First-principles data

Within PBEsol, a (11-20) slab of rhombohedral BaCa2In2Mg2 (space group R-3m) (12.7 Å slab) is found to have a surface energy σ of 0.8 J/m^2.
Within HSE06, a (10-10) slab of trigonal Au2CuNi3Sn6 (space group P-3m1) (3.5 Å slab) (remark: doubtful: it includes the strain energy of another functional's geometry) is found to have a surface energy σ of 0.9 J/m^2.